Within MACE-MPA-0+D3(BJ) (machine-learned potential), the (112̄0) surface of ordered Ga₀.₅Al₀.₅Sb in No. 160 (film 4.4 angstroms in thickness) is found to have a surface energy of 0.6 J/m2.
A neutral O vacancy (5-fold site) in RbNaH2O2 in Pm (under +1% of biaxial strain in the (001) plane (on the ordered crystal's own axes), 36-atom cell, from the pure elements) was studied in PBE, where its formation energy equals 3.6 eV.
Within LDA, the (110) surface of rock-salt ZrN in Fm-3m (6.4 Å film) is found to have a work function of 3.3 eV. When ZrN (Fm-3m) is measured, the work function is 3.9 eV.
Within PBE+D3, the (100) surface of tetragonal CsO2 in I4/mmm (8.9 Å film) is found to have a calculated band gap of 0.0 eV.
Within PBE, IrPt in P4/mmm (remark: doubtful: it includes the strain energy of another functional's geometry) is found to have an energy of mixing from Pt and Ir in the Fm-3m structure of 121.2 meV/atom.
Within PBE+D3(BJ), a (100) surface slab of silicon(IV) oxide (SiO₂) (thickness ≈ 8 Å, Se substituted for the outermost O) is found to have a density of states within about 0.2 eV of the Fermi level of 0.085 states/eV per atom.
The (100) surface of cadmium monoxide (CdO) in No. 136 (film 9.2 angstroms in thickness) was studied in PBEsol, where its calculated band gap equals 0.3 eV. In experiments on bulk CdO (phase not stated), the optical gap is 2.1 eV (table mostly from optical gaps).
The (010) surface of CaMgC₄ in No. 8 (film 5.5 angstroms in thickness) was studied in PBE, where its electron affinity equals 3.4 eV.